Calculated properties

Calculations on SnGeHfSiO₈ (space group Imm2, #44) with GGA-PBE (remark: doubtful: it includes the strain energy of another functional's geometry) yield an energy of mixing from SnGeSi2O8 and SnGeHf2O8 in the Imm2 structure of 30.17 meV/atom.